Computed values

Crystal & System & Method & Remark & O 1s chemical shift in binding energy, referenced to the average of all O sites in the defect-free film [eV] \\
\hline
low-density amorphous InGaZnO$_4$ (5.24 g/cm³) & O atom (neighbours Ga at 1.86 Å (which has 4 O), In at 2.20 Å (5 O), In at 2.32 Å (5 O), In at 2.43 Å (5 O); 2.75 Å from the defect) at an O vacancy holding one H (charge +1; as H on metal; the missing O was bonded to 1 In, 1 Ga and 1 Zn; nearest metals Zn at 1.8 Å, In at 2.0 Å, Ga at 2.8 Å, Zn at 3.0 Å and Zn at 3.3 Å) & HSE06 ΔSCF on r2SCAN geometries & not checked against measurements; a learned potential made the glass; the structure isn't a minimum in HSE06; without the cell's charged background, about 0.2 eV higher per unit of positive charge & 0.19 \\